First-principles data

ErPS4 [I41/amd] by PBEsol -> maximum site-projected spin moment 2.688 μ_B
Rb2MnCl4 [No. 139] by HSE06 (remark: not the ground state) -> maximum site-projected spin moment 4.594 μ_B [measured: ordered moment = 4.4 μB (tetragonal, for Mn, 4.2 K)]
CeAgOS [No. 129] by PBEsol -> maximum site-projected spin moment 0.824 μ_B
HoOH [No. 216] by PBE0 -> maximum site-projected spin moment 3.934 μ_B
GdInO3 [P-3m1], 2 + 2 superlattice by HSE06 -> maximum site-projected spin moment 6.840 μ_B
MnCdSe2 [P-6m2], 4 + 4 superlattice by TASK (remark: not the ground state) -> maximum site-projected spin moment 4.503 μ_B
RbGdSeS [P2/m] by r²SCAN -> maximum site-projected spin moment 6.770 μ_B
CsGdS2 [No. 166] by TASK -> maximum site-projected spin moment 6.766 μ_B
CuAgAlFeS4 [P2], 2 + 2 superlattice by r²SCAN (remark: not the ground state) -> maximum site-projected spin moment 3.626 μ_B
HfTiBr3Cl3 [P31m], 1 + 1 superlattice by HSE06+D3(BJ) (remark: doubtful) -> maximum site-projected spin moment 0.004 μ_B
GdVO4 [No. 141] by r²SCAN -> maximum site-projected spin moment 6.751 μ_B
1T-MnSe2 by HSEsol -> maximum site-projected spin moment 3.757 μ_B [measured: MnSe2 (cubic, Pa-3): ordered moment = 5 μB (for Mn, 4.2 K)]